When a defect pair of N substituting for O and Y substituting for Zr in zircon-type ZrSiO4 (charge 0, spin 1, about Cs symmetry, nucleus: O with 1 Si at 1.60 Å and 2 Zr at 2.14 to 2.28 Å, 2.7 Å from the atom with the most spin, mean of 2 alike) is calculated with DD-PBE0 on HSE06 geometries, the ¹⁷O Fermi contact term is -1.93 MHz, the ¹⁷O anisotropic HFCC A_aniso (A∥ = A_iso + 2A_aniso) is -2.89 MHz and the local spin population from Voronoi analysis is 0.030 electrons.

We ran HSE06 on r2SCAN geometries on an O atom (bonded to 2 In and 2 Zn at 1.92 to 2.21 Å) in amorphous In-Zn oxide (In:Zn = 1:2) (defect-free, quenched sample 7) (remark: such values missed their lab check; a learned potential made the glass) and found that its nuclear quadrupole coupling constant C_Q of ¹⁷O is -1.31 MHz.

When gaseous Ta(NH2)4 (name: tetraamidotantalum) is calculated with G0W0@ωB97X-D3(BJ)//ωB97X-D3(BJ) (remark: not checked against measurements), the electron binding energy of occupied level 1, numbered downward from the highest with degenerate levels taken together is 5.4 eV, the electron binding energy of occupied level 2, numbered downward from the highest with degenerate levels taken together is 9.1 eV, the electron binding energy of occupied level 3, numbered downward from the highest with degenerate levels taken together is 9.6 eV, the electron binding energy of occupied level 4, numbered downward from the highest with degenerate levels taken together is 10.3 eV, the electron binding energy of occupied level 5, numbered downward from the highest with degenerate levels taken together is 12.6 eV and the electron binding energy of occupied level 6, numbered downward from the highest with degenerate levels taken together is 12.9 eV.

When the recoil ejection of Cl from the surface of initially bare Cu(100), then modified (added Cl: 7.9 per nm²) (kick along the outward normal to the Cl atom, which has 4 Cl-Cu bonds to the surface and is outermost, 1.01 nm² cell at 0 K) is calculated with r2SCAN molecular dynamics (remark: this method missed its lab check on differences between elements' cohesive energies; the fragment may still share charge with the slab where its flight was stopped), the critical recoil energy is 3.41 eV and the threshold recoil energy as a multiple of the removal energy without relaxation is 1.05.

We ran r2SCAN ΔSCF on a Ga atom (neighbours O at 1.80, 1.85 and 1.90 Å; H at 1.66 Å; nearest metal Ga at 3.07 Å; 1.66 Å from the defect) at an O vacancy holding one H (charge +1; as H on metal; the missing O was bonded to 1 In and 2 Ga; nearest metals Ga at 1.7 Å, In at 2.2 Å, Ga at 2.4 Å, In at 3.2 Å and Ga at 3.6 Å) in In-Ga-O in the amorphous phase (In:Ga at. ratio 1:2) (remark: not checked against measurements; a learned potential made the glass; without the cell's charged background, about 0.2 eV higher per unit of positive charge) and found that its Ga 2p XPS binding energy shift vs. the mean over Ga atoms in the defect-free film is 0.38 eV.

We ran r2SCAN on r2SCAN+rVV10 geometries on an F atom (bonded to Si; accepting an H bond from O) of intact adsorbed SiF4 on hydroxylated monoclinic ZrO2(-111), with 4.5 bridging OH per nm² (coverage 0.75 per nm²) (remark: a bond of the surface opens) and found that its initial-state Bader charge of F (no core hole) is -0.85 e, its Bader charge on F in the core-hole state, including the charge of the hole is -0.03 e and its change in adsorbate Bader electron population from the ground state to the core-hole state (overestimates electron transfer) is 0.16.

We ran r2SCAN molecular dynamics on the recoil ejection of O from the surface of rearranged form of amorphous Al2O3 with F (kick along the outward normal to the O atom, which has 3 O-Al bonds to the surface and lies 1.41 Å below the highest atom, 1.11 nm² cell at 0 K, one trajectory after a recoil of 12.66 eV) (remark: a learned potential made the glass) and found that its ΔE_pot at 58.94 fs is 11.19 eV.

When an O atom (neighbours In at 2.11 Å (which has 4 O), In at 2.11 Å (5 O), In at 2.24 Å (5 O); 2.19 Å from the defect) at an O vacancy with one H 3.5 Å away (charge 0; as H on metal; the missing O was bonded to 2 In, 1 Ga and 1 Zn; the metals nearest to the vacant site are Zn at 1.9 Å, In at 1.9 Å, Zn at 2.7 Å, In at 2.7 Å and In at 3.5 Å) in amorphous 4:1:1 indium-gallium-zinc oxide is calculated with LAK on r2SCAN geometries (remark: a learned potential made the glass; it may ionize in a larger cell; this form is never the stable one in HSE06), the s-channel spin population in the atom's projector augmented-wave sphere is 0.007 electrons and the α minus β p-electron population in the atom's PAW sphere is 0.095 electrons.